Simulation summary

r2SCAN meta-GGA predicts that Mg at the Σ5 (001) twist grain boundary in fcc Ir (one solute atom per 0.74 nm²) (remark: this method missed its lab check) has a minimum segregation energy over all sites, relative to a substitutional site in bulk Ir (negative if bound) of -0.50 eV.